Computed values

Formula, Space group, Method, Result
LaFeC, C2/m, r2SCAN, lanthanum electric field gradient (V_zz) -13.1 ×10²¹ V/m²; La quadrupolar asymmetry parameter η_Q 0.67; abs(C_Q) for La 65.2 MHz; maximum lanthanum nuclear quadrupole resonance (NQR) frequency 13.3 MHz; iron electric field gradient (V_zz) -7.78 ×10²¹ V/m²; Fe quadrupolar asymmetry parameter η_Q 0.77
V₃CrFe₂, "Cmmm, no. 65", r2SCAN, chromium electric field gradient (V_zz) 0.92 ×10²¹ V/m²; Cr quadrupolar asymmetry parameter η_Q 0.27; abs(C_Q) for Cr 3.32 MHz; maximum chromium nuclear quadrupole resonance (NQR) frequency 1.68 MHz
CsKCoCl₄, "P2₁/m, no. 11", r2SCAN+U+rVV10, cesium electric field gradient (V_zz) 3.24 ×10²¹ V/m²; Cs quadrupolar asymmetry parameter η_Q 0.50; abs(C_Q) for Cs 0.269 MHz; maximum cesium nuclear quadrupole resonance (NQR) frequency 0.056 MHz; potassium electric field gradient (V_zz) -1.30 ×10²¹ V/m²; K quadrupolar asymmetry parameter η_Q 0.95
LaSn₂S₄, "Cmcm, no. 63", r2SCAN+rVV10, lanthanum electric field gradient (V_zz) 12.2 ×10²¹ V/m²; La quadrupolar asymmetry parameter η_Q 0.94; abs(C_Q) for La 60.8 MHz; maximum lanthanum nuclear quadrupole resonance (NQR) frequency 11.8 MHz; tin electric field gradient (V_zz) -4.57 ×10²¹ V/m²; Sn quadrupolar asymmetry parameter η_Q 0.42